SevenNet-0 (machine-learned potential) run on Be1 Hg3 S4 (#215) finished: bulk modulus = 54 GPa
GGA-PBEsol run on Hf2TiNi4Si4 (Immm), neutral Si-on-Ni antisite, 33-atom cell finished: density of states within about 0.4 eV of the Fermi level = 0.473 states/eV per atom
LC-ωPBE run on Mg3Cd2HgTe6 (Cm) finished: computed widest gap near the Fermi level = 6.415 eV, computed gap between filled and empty levels = 6.415 eV
GGA-PBEsol run on Ag1 Cu1 Sn1 (#139), (100) surface plane, 4.1 Å thick (remark: doubtful: the cells may differ in a second way, such as a distortion that only some of them made, so their differences needn't come from the stated change) finished: density of states within about 0.2 eV of the Fermi level = 0.518 states/eV per atom
r2SCAN+rVV10 run on geikielite (MgTiO3) (R-3), Y substituting for Mg, 1 in 8 finished: net spin moment of the cell = 1 μB, largest spin moment on one atom = 0.396 μB
MEAM (force field) run on Ni5 Pt2 (#12) finished: lowest optical phonon at the zone centre (negative if imaginary) = 111.0 cm⁻¹
r2SCAN+rVV10 run on La1 N1 Ni1 Si1 (#129), (100) surface plane, 9.5 Å thick finished: surface energy = 1.85 J/m²
DFT-LDA run on InAl5P6 (C222), neutral P interstitial, 24-atom cell, from the pure elements (remark: doubtful: it includes the strain energy of another functional's geometry) finished: formation energy = 2.88 eV
HSE run on Mg3Au2In (P4/mmm), (101) surface, 9.4 Å film finished: work function = 3.83 eV
r2SCAN+D3(BJ)+SOC run on Te2 V1 (#160), 2D form, 1-layer slab finished: ionization energy = 5.13 eV
PET-OMat-S (machine-learned potential) run on P1 Rb1 Zn1 (#187), Te_P center, 1 of 12 replaced finished: substitution energy = -0.36 eV
r²SCAN run on CoNiGe (P-62m) finished: lattice constant a = 6.579 Å, lattice constant c = 2.749 Å, density = 9.200 g/cm³, mean distance to the nearest neighbour = 2.380 Å, shortest distance between two atoms = 2.340 Å